DFT results

formula, symmetry, system, method, remark, result
CuAuBi2Te6, Cm, -, r²SCAN, doubtful, mean electron effective mass 0.25 m_e
Co4 Nb1 Rh1, "F-43m, no. 216", "neutral cobalt on the rhodium site (Co_Rh), 24-atom cell, from the pure elements", r²SCAN, doubtful: it includes the strain energy of another functional's geometry, formation energy 0.72 eV
Au1 Cr1 Te2(11-20), "R-3m, no. 166", 9.9 Å film, HSE12s, doubtful: this k-mesh is coarse for a metal, work function 5.61 eV
Fe6 Mn1 Ni8 Pt1, "I4mm, no. 107", -, BEEF-vdW, doubtful: it includes the strain energy of another functional's geometry, formation energy -0.05 eV/atom
As2 Au1 Cs3 K2(11-20), "R-3m, no. 166", 8.9 Å film, HISS, -, ionization energy 2.44 eV
Hg1 Na1 Se1(010), "C2/m, no. 12", 13.4 Å film, HSE12, -, calculated smallest direct gap 2.743 eV
B1 Ga1 N2, "P-4m2, no. 115", -, r²SCAN, -, volume 8.4 Å³/atom
Mo2 Ta3 W1(110), "P4/mmm, no. 123", 9.0 Å film, r²SCAN+SOC, -, density of states within about 0.2 eV of the Fermi level 0.791 states/eV per atom